DFT results

Calculations on V5Sb [Cmmm] with r2SCAN yield a reflectance (λ = 450 nm) of 56 %, a reflectance (λ = 550 nm) of 51 %, a reflectance (λ = 633 nm) of 51 % and a reflectance (λ = 650 nm) of 52 %.
With r²SCAN+rVV10, we obtain for GaTe4Y5 [I4/m] a reflectance (λ = 450 nm) of 28 %, a reflectance (λ = 550 nm) of 32 %, a reflectance (λ = 633 nm) of 33 % and a reflectance (λ = 650 nm) of 34 %.
Calculations on NiRhSe4 [P2/m] with r²SCAN+rVV10 yield a reflectance (λ = 450 nm) of 50 %, a reflectance (λ = 550 nm) of 56 %, a reflectance (λ = 633 nm) of 58 % and a reflectance (λ = 650 nm) of 58 %.
With r²SCAN+rVV10, we obtain for AlAsBa2Bi [P2_1/m] a reflectance (λ = 450 nm) of 36 %, a reflectance (λ = 550 nm) of 30 %, a reflectance (λ = 633 nm) of 29 % and a reflectance (λ = 650 nm) of 30 %.
With r2SCAN, we obtain for Ag2BaCaIn2 [P-3m1] a reflectance (λ = 450 nm) of 51 %, a reflectance (λ = 550 nm) of 63 %, a reflectance (λ = 633 nm) of 59 % and a reflectance (λ = 650 nm) of 59 %.
With r2SCAN, we obtain for PrCo2B2 [I4/mmm] a reflectance (λ = 450 nm) of 41 %, a reflectance (λ = 550 nm) of 50 %, a reflectance (λ = 633 nm) of 53 % and a reflectance (λ = 650 nm) of 53 %.
With r2SCAN, we obtain for TiPtZn [P-3m1] a reflectance (λ = 450 nm) of 52 %, a reflectance (λ = 550 nm) of 57 %, a reflectance (λ = 633 nm) of 56 % and a reflectance (λ = 650 nm) of 56 %.
Calculations on Ba2PtSb3 [Fmmm] with r²SCAN+rVV10 yield a reflectance (λ = 450 nm) of 45 %, a reflectance (λ = 550 nm) of 43 %, a reflectance (λ = 633 nm) of 46 % and a reflectance (λ = 650 nm) of 46 %.